Simulation summary

When a (110) thin film of FeMnPdSi (around 8 angstroms thick, outermost iron swapped out for chromium) is calculated with PBEsol, the mean distance to the nearest neighbour is 2.471 Å, the height between the outermost atoms is 6.972 Å and the distance from a replaced site to the nearest atom of the rest of the film is 2.511 Å.
When a sheet of γ-GaSe (R3m) (1 layer) is calculated with PBE+D3(BJ), the mean distance to the nearest neighbour is 2.463 Å, the height between the outermost atoms is 4.816 Å and the lattice constant a is 3.771 Å.
When the (110) surface of ZrTiSi4 (F222) (6.4 Å film) is calculated with PBE, the mean distance to the nearest neighbour is 2.507 Å, the distance between the film's outermost nuclei is 5.717 Å and the shortest distance between two atoms is 2.431 Å.
We ran PBEsol on a (001)-oriented FeSi-type AuBe surface (11.6 Å slab) and found that its mean distance to the nearest neighbour is 2.396 Å, its distance between the film's outermost nuclei is 9.941 Å and its shortest distance between two atoms is 2.311 Å.
When the (001) surface of rock-salt ScN (Fm-3m) (4.5 Å film) is calculated with PBE, the mean distance to the nearest neighbour is 2.136 Å, the distance between the film's outermost nuclei is 2.139 Å and the shortest distance between two atoms is 2.136 Å.
We ran PBEsol on a (100)-oriented NbO4Ti surface (No. 44) (3.9 Å slab) and found that its mean distance to the nearest neighbour is 1.847 Å, its distance between the film's outermost nuclei is 2.357 Å and its shortest distance between two atoms is 1.832 Å.
When a (001)-oriented bronze-phase O2Ti surface (18.8 Å slab) is calculated with PBEsol, the mean distance to the nearest neighbour is 1.850 Å, the distance between the film's outermost nuclei is 17.13 Å and the shortest distance between two atoms is 1.762 Å.
We ran PBE on a (111)-oriented cubic CdF2 surface (12.7 Å slab) and found that its mean distance to the nearest neighbour is 2.374 Å, its distance between the film's outermost nuclei is 11.10 Å and its shortest distance between two atoms is 2.373 Å.
We ran PBEsol on a (100)-oriented Co2HfSi2 surface (No. 139) (7.4 Å slab) and found that its mean distance to the nearest neighbour is 2.315 Å, its distance between the film's outermost nuclei is 5.858 Å and its shortest distance between two atoms is 2.177 Å.
We ran r²SCAN on a (010)-oriented orthorhombic CKNS surface (9.9 Å slab) and found that its mean distance to the nearest neighbour is 1.706 Å, its distance between the film's outermost nuclei is 8.788 Å and its shortest distance between two atoms is 1.175 Å.
We ran PBE+D3(BJ) on a two-dimensional structure of HfSe2 (No. 194) (layer count 1) and found that its mean distance to the nearest neighbour is 2.693 Å, its height between the outermost atoms is 3.373 Å and its lattice constant a is 3.638 Å.
We ran PBE on a (100)-oriented LaPt2Si2 surface (No. 129) (8.6 Å slab) and found that its mean distance to the nearest neighbour is 2.580 Å, its distance between the film's outermost nuclei is 6.672 Å and its shortest distance between two atoms is 2.424 Å.
We ran PBEsol on the (110) surface of chalcopyrite AgGaS2 (I-42d) (6.0 Å film) and found that its mean distance to the nearest neighbour is 2.279 Å, its distance between the film's outermost nuclei is 4.776 Å and its shortest distance between two atoms is 2.169 Å.
When a (110)-oriented AlCoCuTi surface (No. 99) (7.9 Å slab) is calculated with PBEsol, the mean distance to the nearest neighbour is 2.427 Å, the distance between the film's outermost nuclei is 6.276 Å and the shortest distance between two atoms is 2.316 Å.
When a (110)-oriented C2TiV surface (No. 123) (6.3 Å slab) is calculated with PBEsol, the mean distance to the nearest neighbour is 2.048 Å, the distance between the film's outermost nuclei is 4.287 Å and the shortest distance between two atoms is 1.942 Å.
We ran r²SCAN on a (111)-oriented PRu2 surface (No. 225) (6.3 Å slab) and found that its mean distance to the nearest neighbour is 2.365 Å, its distance between the film's outermost nuclei is 4.625 Å and its shortest distance between two atoms is 2.363 Å.